Q: What does PET-OMat-S (machine-learned potential) give for Ni8Sb2P in C2/m?
A: The shear modulus (Hill average) is 47.89 GPa, the Young's modulus (Hill average) is 130.4 GPa, the Poisson's ratio (Hill average) is 0.361, the longitudinal speed of sound in a polycrystal is 5.008 km/s, the transverse speed of sound in a polycrystal is 2.334 km/s and the elastic Debye temperature is 334.7 K.

Task: estimate the DFT (PBEsol) result for tetragonal Hf2 O8 Ti1 Zr1 in P$\bar{4}$2m, no. 111 (+0.5% biaxial strain in the (001) plane) (remark: doubtful).
Answer: hole mass (harmonic mean over directions) 2.322 m_e

Q: What does DFT (PBEsol) give for monoclinic Bi2 Cu1 Li1 Se4 in P2/m, no. 10?
A: The volume is 22.3 Å³/atom.

Task: estimate the MACE-MPA-0 (machine-learned potential) result for Ti4ZrFe5 in P4/mmm.
Answer: volume 13.5 Å³/atom

Q: What does PET-OMat-S+D3(BJ) (machine-learned potential) give for Ba6SSe3Te2 in C2/m (-2.4% biaxial strain in the (100) plane, other dimensions held)?
A: The energy relative to the unstrained cell is 14.62 meV/atom and the mean in-plane stress, positive in tension is -2.786 GPa.

Task: estimate the PBEsol+U+SOC result for cubic Cu2 Lu1 Mg1 in Fm$\bar{3}$m, no. 225.
Answer: density of states within about 0.2 eV of the Fermi level 0.664 states/eV per atom

Q: What does WC give for orthorhombic Co1 Mn5 in Amm2, no. 38?
A: The density of states within about 0.2 eV of the Fermi level is 1.247 states/eV per atom.

Task: estimate the r2SCAN meta-GGA result for tetragonal Se1 V3 in I$\bar{4}$2m, no. 121 (+4.5% uniaxial strain along [001]).
Answer: mean transverse strain -1.471 %

Q: What does rVV10 give for monoclinic Hf1 S1 Se7 Sn3 in Cm, no. 8 (remark: without LO-TO splitting)?
A: The highest zone-center phonon frequency is 288 cm-1.

Task: estimate the SCAN result for TiRu3Al5 in Imm2.
Answer: density of states within about 0.2 eV of the Fermi level 0.408 states/eV per atom

Task: estimate the PET-OMat-S+D3(BJ) (machine-learned potential) result for orthorhombic ordered Mg$_{0.75}$Zn$_{0.25}$O in Pmmm, no. 47 (+2% biaxial strain in the (100) plane, other dimensions held).
Answer: energy relative to the unstrained cell 9.353 meV/atom and mean in-plane stress, positive in tension 7.478 GPa

Q: What does OFR2 give for monoclinic S1 Se3 Ti1 Zr1 in Pm, no. 6 (+1.5% uniaxial strain along [001], other dimensions held) (remark: doubtful: the gap is so narrow that the bands may be crossed or inverted)?
A: The calculated smallest direct gap is 0.267 eV.

Q: What does AM05 give for FeCo7 in P-6m2?
A: The net magnetic moment is 1.65 μB/atom.

Task: estimate the PBEsol+SOC result for rhombohedral Co1 La2 Mg1 O6 in R$\bar{3}$, no. 148 (+1.6% uniaxial strain along [0001]).
Answer: density of states within about 0.2 eV of the Fermi level 0.558 states/eV per atom, largest spin moment on one atom 0.747 μB and largest orbital moment on one atom, in size 0.078 μB

Q: What does MGGAC give for monoclinic tin(IV) fluoride in C2/c, no. 15 (remark: doubtful)?
A: The hole mass (harmonic mean over directions) is 2.593 m_e.

Q: What does M06-HF give for rhombohedral Cl1 Ga1 S1 in R3m, no. 160 (on the lattice of AlSCl)?
A: The calculated band gap is 9.82 eV.